LAK gives orthorhombic MoB (remark: not checked against measurements) a G/A (ballistic) across (111) of 1.04 ×10¹⁵ S/m² and an average Sharvin conductance per unit area over all plane orientations of 1.02 ×10¹⁵ S/m².
PBEsol gives Mg₂Ni₃Si Laves phase (geometry optimized at the r²SCAN level) a G/A (ballistic) across (0001) of 0.662 ×10¹⁵ S/m², a G/A (ballistic) across (101̄0) of 0.330 ×10¹⁵ S/m², a G/A (ballistic) across (112̄0) of 0.323 ×10¹⁵ S/m² and a G/A (ballistic) across (101̄1) of 0.350 ×10¹⁵ S/m².
LAK gives the Y-Rh-Sn compound YRhSn (space group P6̄2m, hexagonal) (geometry optimized at the r²SCAN level) a G/A (ballistic) across (0001) of 0.483 ×10¹⁵ S/m², a G/A (ballistic) across (101̄0) of 0.299 ×10¹⁵ S/m², a G/A (ballistic) across (112̄0) of 0.304 ×10¹⁵ S/m² and a G/A (ballistic) across (101̄1) of 0.444 ×10¹⁵ S/m².
HSE06 gives L12 YTl₃ (geometry optimized at the r²SCAN level) a G/A (ballistic) across (001) of 0.643 ×10¹⁵ S/m², a G/A (ballistic) across (110) of 0.650 ×10¹⁵ S/m² and a G/A (ballistic) across (111) of 0.639 ×10¹⁵ S/m².
r²SCAN with spin–orbit coupling gives Nb₂CP (space group P6₃/mmc, hexagonal) (geometry optimized at the r²SCAN level) a G/A (ballistic) across (0001) of 0.623 ×10¹⁵ S/m², a G/A (ballistic) across (101̄0) of 0.587 ×10¹⁵ S/m², a G/A (ballistic) across (112̄0) of 0.580 ×10¹⁵ S/m² and a G/A (ballistic) across (101̄1) of 0.590 ×10¹⁵ S/m².
r²SCAN gives the Pt-Pb-Bi compound PtPb₃Bi (space group P4₂/mnm, tetragonal) (geometry optimized at the r²SCAN level) (remark: without dispersion, so weakly bound layers or chains may lie too far apart) a G/A (ballistic) across (001) of 0.430 ×10¹⁵ S/m², a G/A (ballistic) across (100) of 0.284 ×10¹⁵ S/m², a G/A (ballistic) across (110) of 0.279 ×10¹⁵ S/m², a G/A (ballistic) across (101) of 0.420 ×10¹⁵ S/m² and a G/A (ballistic) across (111) of 0.408 ×10¹⁵ S/m².
PBEsol predicts that FeB-type HfSi (space group Pnma, orthorhombic) (r²SCAN geometry, b < c < a setting) has a G/A (ballistic) across (001) of 0.231 ×10¹⁵ S/m², a G/A (ballistic) across (100) of 0.242 ×10¹⁵ S/m², a G/A (ballistic) across (010) of 0.256 ×10¹⁵ S/m², a G/A (ballistic) across (110) of 0.249 ×10¹⁵ S/m², a G/A (ballistic) across (101) of 0.241 ×10¹⁵ S/m² and a G/A (ballistic) across (011) of 0.252 ×10¹⁵ S/m².
TASK predicts that B19 MoRh (remark: not checked against measurements; the lattice has imaginary phonons at 295 K in one or more functionals) has a G/A (ballistic) across (001) of 0.987 ×10¹⁵ S/m², a G/A (ballistic) across (100) of 1.08 ×10¹⁵ S/m², a G/A (ballistic) across (010) of 1.30 ×10¹⁵ S/m², a G/A (ballistic) across (110) of 1.32 ×10¹⁵ S/m², a G/A (ballistic) across (101) of 1.11 ×10¹⁵ S/m² and a G/A (ballistic) across (011) of 1.26 ×10¹⁵ S/m².
PBEsol predicts that zirconium arsenide (ZrAs) (space group Fm3̄m, cubic) (geometry optimized at the r²SCAN level) (remark: the lattice has imaginary phonons at 295 K in one or more functionals) has a G/A (ballistic) across (001) of 0.635 ×10¹⁵ S/m², a G/A (ballistic) across (110) of 0.727 ×10¹⁵ S/m² and a G/A (ballistic) across (111) of 0.773 ×10¹⁵ S/m².
HSE06 gives anti-ThCr2Si2-type La₂BiO₂ (geometry optimized at the r²SCAN level) a G/A (ballistic) across (001) of 0.00800 ×10¹⁵ S/m², a G/A (ballistic) across (100) of 0.282 ×10¹⁵ S/m², a G/A (ballistic) across (110) of 0.363 ×10¹⁵ S/m², a G/A (ballistic) across (101) of 0.271 ×10¹⁵ S/m² and a G/A (ballistic) across (111) of 0.356 ×10¹⁵ S/m².
LAK gives the Pd-Cu compound PdCu₄ (space group P4₂/m, tetragonal) (geometry optimized at the r²SCAN level) a G/A (ballistic) across (001) of 0.844 ×10¹⁵ S/m², a G/A (ballistic) across (100) of 0.748 ×10¹⁵ S/m², a G/A (ballistic) across (110) of 0.752 ×10¹⁵ S/m², a G/A (ballistic) across (101) of 0.774 ×10¹⁵ S/m² and a G/A (ballistic) across (111) of 0.753 ×10¹⁵ S/m².
LAK predicts that Zr5Pb3Si (space group P63/mcm) (r2SCAN structure) has a G/A (ballistic) across (0001) of 0.394 ×10¹⁵ S/m², a G/A (ballistic) across (101̄0) of 0.262 ×10¹⁵ S/m², a G/A (ballistic) across (112̄0) of 0.267 ×10¹⁵ S/m² and a G/A (ballistic) across (101̄1) of 0.368 ×10¹⁵ S/m².
LAK gives the Pt-Hg compound PtHg₂ (space group P4/mmm, tetragonal) (geometry optimized at the r²SCAN level) (remark: the lattice has imaginary phonons at 295 K in one or more functionals) a G/A (ballistic) across (001) of 0.578 ×10¹⁵ S/m², a G/A (ballistic) across (100) of 0.533 ×10¹⁵ S/m², a G/A (ballistic) across (110) of 0.651 ×10¹⁵ S/m², a G/A (ballistic) across (101) of 0.523 ×10¹⁵ S/m² and a G/A (ballistic) across (111) of 0.497 ×10¹⁵ S/m².
HSE06 predicts that ruthenium aluminum boride (Ru₃Al₂B₂) (space group Cmmm, orthorhombic) (after r2SCAN structural relaxation, unit cell with c < a < b) has a G/A (ballistic) across (111) of 0.529 ×10¹⁵ S/m².
r²SCAN with spin–orbit coupling predicts that Chevrel-phase YMo₆Se₈ (geometry optimized at the r²SCAN level) has a G/A (ballistic) across (0001) of 0.226 ×10¹⁵ S/m², a G/A (ballistic) across (101̄0) of 0.0864 ×10¹⁵ S/m², a G/A (ballistic) across (112̄0) of 0.0872 ×10¹⁵ S/m² and a G/A (ballistic) across (101̄1) of 0.144 ×10¹⁵ S/m².
r²SCAN predicts that B2 LuIr (space group Pm3̄m, cubic) (geometry optimized at the r²SCAN level) has a G/A (ballistic) across (001) of 0.334 ×10¹⁵ S/m², a G/A (ballistic) across (110) of 0.385 ×10¹⁵ S/m² and a G/A (ballistic) across (111) of 0.411 ×10¹⁵ S/m².